Calculated properties

According to PBEsol, MgCdZnTe3 (Imm2) has a transverse speed of sound in a polycrystal of 1.730 km/s and an elastic Debye temperature of 182.6 K. According to HSEsol, a (010)-oriented FeNi5 surface (Cmmm) (t_film = 10.4 Å) (remark: doubtful: the run may have ended in a false, metastable or unconverged electronic or spin state) has a density of states within about 0.2 eV of the Fermi level of 0.331 states/eV per atom, a spin polarisation near the Fermi level of -18.50 % and a largest spin moment on one atom of 3.398 μB. According to MACE-MPA-0 (machine-learned potential), a substitutional zinc impurity at the nickel site in Sc3Ru2Ni (P4/mmm) (1 in every 4 substituted) has a substitution energy of 0.2 eV. According to LDA, Ga substituting for Mg (10-fold site) in Mg4AuSn (R-3m) (1 in 16) has a density of states within about 0.4 eV of the Fermi level of 0.370 states/eV per atom. At the r2SCAN level, a neutral Li interstitial in AgTlI2 (I4/mcm) (32-atom cell, from the pure elements) shows a defect formation energy of -0.2 eV. According to PBEsol, Zn substituting for Ge (next to 2 Ge and 8 Hf) in Hf4MoGe3 (C2/c) (1 in 12) has a substitution energy of 1.1 eV. According to r2SCAN, CoPd2Ni (R3m) has a density of states within about 0.2 eV of the Fermi level of 0.957 states/eV per atom, a spin polarisation near the Fermi level of -71.19 % and a largest spin moment on one atom of 2.170 μB. At the SOGGA level, a neutral Ge-on-Ir antisite (site 3 of 3) in Sr2Ir4GeSb3 (P-4m2) (30-atom cell) shows a density of states within about 0.4 eV of the Fermi level of 0.550 states/eV per atom.